formula & case & method & remark & nearest-neighbor distance of Al [Å] \\
\hline
an extra Al atom in amorphous HfO2 & charge +3, mean over cells' lowest sites & r2SCAN & this method missed its lab check; a learned potential made the glass & 1.81 \\